Computed values

r2SCAN predicts that the O$_2$ interstitial in amorphous InGaZnO$_4$ with a low mass density of 4.75 g cm⁻³ (site beside a cavity, triplet O$_2$ when q = 0, metal-bonded through only one O, O–Zn bond length 2.45 Å) (remark: a learned potential made the glass; not checked against measurements, and a related check on crystals missed; one site in one model; includes a lasting rearrangement of the glass; in a larger cell the conduction band may take its electrons) has a charge-state transition level (-1/-2) under the CBM of -0.19 eV. r2SCAN predicts that O interstitial in 4:1:1 (In:Ga:Zn) amorphous In-Ga-Zn oxide (at a site where it rests at charge 0 as a peroxide ion, with O bonded to Ga at 1.89 Å, In at 2.26 Å, and O bonded to Zn at 1.98 Å, In at 2.21 Å, Ga at 2.21 Å) (remark: a learned potential made the glass; not checked against measurements, and a related check on crystals missed; the RPA puts such levels lower in energy; one site in one model; includes a lasting rearrangement of the glass) has a charge-state transition level (0/-2) under the CBM of 0.88 eV. HISS gives interstitial O in amorphous In-Zn oxide (In:Zn = 5:1) (at a site where it rests at charge 0 as a peroxide ion, with O bonded to Zn at 1.98 Å, Zn at 2.05 Å, In at 2.22 Å, and O bonded to Zn at 2.01 Å, In at 2.42 Å, In at 2.44 Å) (remark: a learned potential made the glass; not checked against measurements, and a related check on crystals missed; one site in one model; includes a lasting rearrangement of the glass) a charge-state transition level (0/-2) under the CBM of 0.74 eV and a charge-state transition level (0/-2) referenced to the VBM of 2.06 eV. HSE06 gives an interstitial O2 molecule in amorphous In-Ga oxide (In:Ga = 1:2) (at a site beside a void where it rests at charge 0 as a triplet O2 molecule, with O bonded to no metal, and O bonded to no metal) (remark: a learned potential made the glass; not checked against measurements, and a related check on crystals missed; one site in one model; includes a lasting rearrangement of the glass) a charge-state transition level (0/-2) under the CBM of 0.43 eV and a charge-state transition level (-1/-2) under the CBM of 0.36 eV.